WC predicts that Ag3ScAl2O6 (C2/m) (remark: doubtful: it includes the strain energy of another functional's geometry) has an energy of mixing ΔE_mix (reference states: AgAlO2 and AgScO2, both in space group R-3m) of 24.67 meV/atom.